DFT results

Q: What does PBEsol give for WTi$_{3}$N$_{2}$ (Imm2)?
A: The speed of sound (shear waves, polycrystal) is 3.251 km s⁻¹ and the Debye temperature Θ$_{D}$ from the average sound velocity is 471.4 K.

Q: What does rigid-ion Morse (force field) give for ZnMg$_{5}$O$_{6}$ (P4/mmm) (+3% biaxial strain in (001), no Poisson relaxation)?
A: The elastic strain energy is 18.89 meV atom⁻¹ and the mean in-plane stress σ$_{∥}$ (positive = tensile) is 9.707 GPa.